Computed values

When orthorhombic Ca1 F2 O1 Pt1 (Pmm2, no. 25) is calculated with r²SCAN (remark: the magnetic order is undecided), the net spin moment is 0.0 μ_B/atom. We ran r²SCAN on tetragonal Co3 Si1 (I-4, no. 82) and found that its maximum magnetic moment on an individual atom is 1.74 Bohr magnetons, its saturation magnetisation μ_0M_s is 1.07 T, its magnitude of the spin polarization at the Fermi level is 27 % and its magnetic energy difference ΔE = E_other − E_FM (lowest-energy other order) is 87 meV per magnetic atom. We ran r²SCAN on Cu2TiO4 (P-1) and found that its net spin moment is 0.0 μ_B/atom. We ran r2SCAN+U on orthorhombic Co1 Ga1 Ge1 O5 (Pnma, no. 62) and found that its calculated E_g^dir is 2.19 eV. We ran r2SCAN+DMFT at 600 K with a fixed double counting, paramagnetic on Ta4Ni3PtB4 (Pm) (double counting: fixed, bands: r2scan, kelvin: 600) and found that its paramagnetic DMFT band gap is 0.0 eV, its DMFT mass enhancement 1/Z is 1.07, its γ per formula unit (DMFT) is 2.3 mJ/(mol K²), its maximum persistent local magnetic moment along one axis in the paramagnetic state (DMFT) is 0.04 Bohr magnetons and its largest instantaneous local magnetic moment along one axis from DMFT is 1.06 Bohr magnetons. When the (101) surface of Cu5AuSn2 (Pmm2) is calculated with r²SCAN, the E_surf is 1.0 J/m2. We ran PBEsol+DMFT at 600 K with a fixed double counting, paramagnetic on tetragonal Co1 Pd7 Se8 (P-4, no. 81) (double counting: fixed, bands: pbesol, kelvin: 600) and found that its paramagnetic DMFT band gap is 0.0 eV, its maximum persistent local magnetic moment along one axis in the paramagnetic state (DMFT) is 1.26 Bohr magnetons and its largest instantaneous local magnetic moment along one axis from DMFT is 1.59 Bohr magnetons. We ran r²SCAN on Ag2Zn2O5 (P-3m1) and found that its maximum magnetic moment on an individual atom is 0.59 Bohr magnetons, its saturation magnetisation μ_0M_s is 0.00 T, its magnitude of the spin polarization at the Fermi level is 0.00 % and its magnetic energy difference ΔE = E_other − E_FM (lowest-energy other order) is -66 meV per magnetic atom.